Computed values

Crystal; Space group; System; Method; Remark; Result
tantalum nitride; P6̄m2, no. 187; cadmium diffusion via vacancies, substituting for Ta, as a complex with a vacant Ta site; r²SCAN; -; "Bader charge of Cd (at the transition state) 0.69 e; magnetic moment of Cd (at the transition state) 0 μB; relaxation volume (at the transition state) 0.0 Å³; shortest Cd-N distance (at the transition state) 2.18 Å; shortest Cd-Ta distance (at the transition state) 2.57 Å"
zinc blende cadmium telluride; F4̄3m, no. 216; cadmium-site silver complexed with cadmium-site indium (Ag_Cd–In_Cd), defect charge of 0; r²SCAN; -; "Bader charge of Cd (mean over 2 atoms 6.1 Å from the defect's centre) 0.59 e; Bader charge of Cd (one atom 6.9 Å from the defect's centre) 0.59 e"
VN; P-6m2; Cd on N's site; r²SCAN; a structure wasn't relaxed in its final electronic state; "Bader charge of Cd -0.19 e; magnetic moment of Cd 0.22 μB; relaxation volume 18.3 Å³; shortest Cd-V distance 2.30 Å; shortest Cd-N distance 2.65 Å"
molybdenum monocarbide; P6̄m2, no. 187; cadmium diffusion via vacancies, substituting for Mo, as a complex with a vacant Mo site; r²SCAN; -; "Bader charge of Cd (in the lowest state) 0.71 e; magnetic moment of Cd (in the lowest state) 0 μB; relaxation volume (in the lowest state) 3.7 Å³; shortest Cd-C distance (in the lowest state) 2.29 Å; shortest Cd-Mo distance (in the lowest state) 2.95 Å"
wurtzite gallium nitride; -; gallium-site cadmium complexed with nitrogen-site fluorine (Cd_Ga–F_N), charge -1, atom: Cd with 3 N at 2.17 to 2.26 Å and 1 F at 2.24 Å, part of the defect; r²SCAN; -; Bader charge of Cd (ground state) 0.93 e
zirconium carbide; Fm3̄m, no. 225; cadmium diffusion via vacancies, substituting for Zr, as a complex with a vacant Zr site; r²SCAN; -; "Bader charge of Cd (at the transition state) 0.65 e; magnetic moment of Cd (at the transition state) 0 μB; relaxation volume (at the transition state) 5.5 Å³; shortest Cd-C distance (at the transition state) 2.36 Å"